DFT results

DD-r2SCAN run on InGaZnO₄ (indium gallium zinc oxide) (P2/m), O-site Se (SeO), with its cations ordered, on the O site with 1 Ga + 3 In neighbours at a mean 2.15 Å, net spin 1 μB at charge +1 and 0 μB at charge 0, in a metastable form at charge +1 (remark: one charge is never the lowest (negative U)) finished: trap level E_t − E_v (+/0) = 1.31 eV, donor ionization energy (+/0) = 2.77 eV
transition-state theory on optB88-vdW//r2SCAN+rVV10 run on non-crystalline SiO₂ with 4.1 OH groups per square nanometre and Mo(NMe2)3 grafted onto O by amine elimination between Mo(NMe2)4 and a surface O-H group, H2 adsorbed, 1.45 nm² cell, gas at 10 Pa (remark: not checked against measurements; one patch of a glass that a learned potential made; the adsorbed molecule has a nearly broken bond; the slab has a lower form) finished: log10 θ_eq of the intact molecule at 250 °C, neglecting reactions = -10.8
DD-r2SCAN run on anatase TiO2 (I41/amd), Ni on Ti's site, in its lowest form at each charge (remark: not checked against measurements) finished: trap level E_t − E_v (−/2−) = 1.70 eV, pressure dependence of the (-1/-2) level above E_V, d(E_T − E_V)/dP = 28 meV/GPa, d[E_C − ε(-1/-2)]/dP = -30 meV/GPa
RPBE//rev-vdW-DF2 run on reaction Ti(CH3)(Cp)* → Ti(CH3)* + (Cp)* on Si-terminated C49-TiSi2(021) (axes a < c < b) (remark: this method puts whole depositions too far uphill) finished: ΔE of reaction with adsorbates at infinite separation = 1.07 eV
r2SCAN+rVV10 run on brookite TiO2 with 1 Ge for Ti in 8 formula units, stress-free, space group P1 (remark: not checked against measurements; the brookite cell's phonons weren't tested) finished: average Ti bond length = 1.943 angstrom, effective coordination number (ECN) of titanium = 5.8, average Ge bond length = 1.894 angstrom, effective coordination number (ECN) of germanium = 6
r2SCAN-D4//PBE0-D3(BJ) run on gas-phase reaction BiCl2 → BiCl + Cl (remark: not checked against measurements; spin-orbit coupling is treated only roughly) finished: DH_298 (bond dissociation enthalpy) = 265.6 kJ/mol
ωB97M-V//r2SCAN+rVV10 run on fluorinated rutile SnO₂(110) slab with 9.3 surface F per nm², reaction Sn(HCOO)* + F* + HCOOH(g) → Sn(HCOO)2* + HF(g) at a top Sn atom (originally bonded to 5 O and 1 F), 1.29 nm² cell (remark: not checked against measurements; a state may be metastable; sensitive to the slab's thickness) finished: energy of reaction for ligand uptake = 0.73 eV
optB88-vdW//rev-vdW-DF2 run on reaction 1/2 [NiCl2]2(g) + 1/2 Si3H8(g) → NiSi(s) + 1/2 SiCl4(g) + 2 H2(g) (remark: this method missed its lab check, putting depositions too far uphill) finished: electronic reaction energy ΔE_r = -3.51 eV, free energy of reaction, ΔG_r, at 200 °C and a partial pressure of 1 bar for each gas = -4.01 eV, free energy of reaction, ΔG_r, at 300 °C and a partial pressure of 1 bar for each gas = -4.10 eV, free energy of reaction, ΔG_r, at 400 °C and a partial pressure of 1 bar for each gas = -4.19 eV
PBEsol ΔSCF on r2SCAN geometries run on wurtzite gallium mononitride, As-O pair (AsN–ON), charge +1, atom: As with 4 Ga at 2.25 to 2.27 Å, part of the defect (remark: such values missed their lab check) finished: As 3d XPS chemical shift vs. As on the Ga site (q = +2) = -4.25 eV
r2SCAN with semicore states run on In-Ga-Zn oxide (amorphous, 10:1:1 metal atomic ratio), In atom (bonded to 6 O at 2.12 to 2.36 Å), defect-free, quenched sample 4 (remark: such values missed their lab check, which had only other elements; a learned potential made the glass; the sign means little, as η is near 1) finished: ¹¹⁵In C_Q = -176 MHz
HSE06 ΔSCF on r2SCAN+rVV10 geometries run on clean (1̄11) face of HfO₂ in the monoclinic phase, F atom (bonded to 2 Hf of the surface) of reacted F2 (split into 2 × F (on Hf)), coverage 0.76 per nm² (remark: not checked against measurements; other products may be lower) finished: chemical shift ΔE_b of the fluorine 1s binding energy relative to fluorine bonded to fluorine in F₂ vapour = -6.94 eV
ωB97M-V/SMD//B3LYP-D4 run on first transition state in the aqueous oxidation of the In-P bond of In(OH)2(H2O)-PH2 (a cluster model of InP) by H2O2, 3 further explicit waters, etchant at 1 mol/L, multistep oxidation; at this point: P-O forms, O-O breaks and 2 H transfers (remark: probably too high, as this functional overestimates saddles with a long O-O bond) finished: In-P Wiberg bond order (bond to the leaving group) = 0.79, IAO partial charge of the central In = 1.38 e, IAO atomic charge on the departing P atom = -0.10 e
r2SCAN ΔSCF run on amorphous Ga-Zn oxide (Ga:Zn = 2:1), O atom (of a hydroxyl; neighbours Ga at 2.10 Å (which has 5 O), Ga at 2.10 Å (3 O), Ga at 2.13 Å (5 O); H at 1.010 Å; 1.01 Å from the defect) at interstitial H (charge -1; as a hydroxyl; nearest metals Ga at 2.4 Å, Ga at 2.4 Å, Ga at 2.5 Å, Ga at 2.5 Å and Ga at 2.6 Å) (remark: a learned potential made the glass; metals trap two of the electrons, and in HSE06 such forms are almost never as stable as charge +1; without the cell's charged background, about 0.2 eV higher per unit of positive charge) finished: XPS chemical shift ΔE_b of the O 1s level relative to its mean in the defect-free film = 1.40 eV
r2SCAN + Landauer transport run on Ni at the Σ3 (112)[11̄0] symmetric tilt grain boundary (coherent twin) in bcc Mo, substituting for Mo, 1.37 solute atoms per nm² (remark: this method missed its lab check on pure metals' clean boundaries; may not be converged) finished: impurity-induced excess boundary resistance (resistance × area) = 0.048 fΩ m², AR = 0.709 fΩ m², average electron reflection coefficient = 45.9 %, G/A (Landauer) = 0.6484 ×10¹⁵ S/m²
r2SCAN+rVV10 run on noncentrosymmetric orthorhombic Pca2₁ polymorph of Hf₀.₅Zr₀.₅O₂, (011) film at +3% biaxial strain, one quasi-random Hf16Zr16O64 cell finished: volume per cation = 34.77 Å³, d_polar, anion average, referenced to fluorite sites = 0.252 angstrom, σ_∥ (mean in-plane stress, tensile positive) = 9.6 GPa
transition-state theory on ωB97M(2)//ωB97M-V run on gas-phase reaction BiH2(vinyl) → BiH3 + C2H2 (remark: not checked against measurements; a lower saddle may have been missed) finished: log10 of the high-pressure-limit rate constant in s⁻¹ at 200 °C = -18.4, log10 of the high-pressure-limit rate constant in s⁻¹ at 300 °C = -12.7, log10 of the high-pressure-limit rate constant in s⁻¹ at 400 °C = -8.7